Computed values

Ir(111)-(2×2) with 0.25 ML of O in fcc sites, C atom (bonded to 3 H and Si; C-Si 1.91 Å) of intact adsorbed SiMe3(NHSiMe3), coverage = 0.98/nm2
functional: r²SCAN+rVV10
distance from C to its nearest bonded H neighbour: 1.09 Å
maximum C–H bond length: 1.13 Å
height along the surface normal, measured from the adsorbate-free slab's topmost heavy atom: 1.5 Å

a-InGaZnO4 with OH coverage of 6.9 nm⁻², C atom (bonded to 3 H and Al; C-Al 1.97 Å) of intact adsorbed AlMe3, coverage = 0.86/nm2
functional: r²SCAN+rVV10
remark: one small patch, and a learned potential made the glass; the surface is metastable, as it has a lower form; at best metastable, as a reacted form is lower
distance from C to its nearest bonded H neighbour: 1.09 Å
maximum C–H bond length: 1.10 Å
height along the surface normal, measured from the adsorbate-free slab's topmost heavy atom: 3.1 Å

a-Al2O3 with OH coverage of 7.2 nm⁻², C atom (bonded to 3 H and Al; one of 2 alike) of intact adsorbed AlHMe2, coverage = 0.90/nm2
functional: r²SCAN+rVV10
remark: one small patch, and a learned potential made the glass; the surface is metastable, as it has a lower form; a bond of the surface opens
distance from C to its nearest bonded H neighbour: 1.09 Å
maximum C–H bond length: 1.10 Å
C–Al bond length: 1.97 Å
height along the surface normal, measured from the adsorbate-free slab's topmost heavy atom: 0.9 Å

amorphous SiO2 with 4.1 OH per nm², C atom (in C5H15N2Si; bonded to 3 H and N; one of 4 alike) of the adsorbed product of the step O-H* + SiMe2(NMe2)2 → O-SiMe(NMe2)2* + CH4, coverage 0.69 per nm²
functional: r²SCAN+rVV10
remark: one small patch, and a learned potential made the glass; the surface is metastable, as it has a lower form; the product may have lower forms
distance from C to its nearest bonded H neighbour: 1.09 Å
maximum C–H bond length: 1.10 Å
C–N bond length: 1.45 Å
height along the surface normal, measured from the adsorbate-free slab's topmost heavy atom: -0.9 Å

(2×2)-O/Ru(0001) (0.25 ML, hcp hollow), C atom (bonded to 3 H and C) of intact adsorbed BuNH2, coverage = 0.99/nm2
functional: r²SCAN+rVV10
distance from C to its nearest bonded H neighbour: 1.09 Å
maximum C–H bond length: 1.10 Å
length of the C–C bond: 1.52 Å
height along the surface normal, measured from the adsorbate-free slab's topmost heavy atom: 2.9 Å

p(2×1)-O/Mo(110) (0.5 ML, threefold hollow), C atom (in C6H13S; bonded to 2 H and 2 C; C-C 1.52 to 1.53 Å) of reacted HexSH (split into C6H13S (on Mo) and H (on Mo)), coverage = 0.89/nm2
functional: r²SCAN+rVV10
remark: other products may be lower
distance from C to its nearest bonded H neighbour: 1.09 Å
maximum C–H bond length: 1.10 Å
height along the surface normal, measured from the adsorbate-free slab's topmost heavy atom: 3.3 Å

bare monoclinic HfO2(-111), C atom (bonded to 2 H, C and S) of intact adsorbed EtSH, coverage 0.76 per nm²
functional: r²SCAN+rVV10
remark: at best metastable, as a reacted form is lower
distance from C to its nearest bonded H neighbour: 1.09 Å
maximum C–H bond length: 1.10 Å
length of the C–C bond: 1.52 Å
C–S bond length: 1.83 Å
height along the surface normal, measured from the adsorbate-free slab's topmost heavy atom: 2.0 Å